DFT results

* Si, tellurium at a substitutional site, charge +1, spin 1/2, about Td symmetry, nucleus: Si with 3 Si at 2.34 Å and 1 Te at 2.65 Å, with the most spin, mean of 4 alike: DD-PBE0 on HSE06 geometries (remark: probably depends on the cell's size; sensitive to the k-mesh; the isotropic part lacks core polarization) isotropic part of the ²⁹Si hyperfine tensor -8.24 MHz, silicon-29 dipolar hyperfine coupling constant (A∥ − A_iso)/2 -9.12 MHz
* 4H-SiC, substitutional chromium on the silicon site, 4H polytype, charge +1, spin 1/2, on the hexagonal site of Si, about C1 symmetry, nucleus: Si with 4 C at 1.88 to 1.91 Å, 3.1 Å from the atom with the most spin, mean of 3 alike: PBEsol on HSE06 geometries (remark: the isotropic part lacks core polarization) isotropic part of the ²⁹Si hyperfine tensor -14.8 MHz, silicon-29 dipolar hyperfine coupling constant (A∥ − A_iso)/2 -0.89 MHz
* beta-Si3N4, substitutional phosphorus on the silicon site, charge -2, spin 1/2, about C1 symmetry, nucleus: Si with 4 N at 1.72 to 1.75 Å, 2.89 Å from the atom with the most spin, mean of 2 alike: DD-PBE0 on HSE06 geometries (remark: this charge is never the stable one; the isotropic part lacks core polarization) isotropic part of the ²⁹Si hyperfine tensor -32.7 MHz, silicon-29 dipolar hyperfine coupling constant (A∥ − A_iso)/2 -1.95 MHz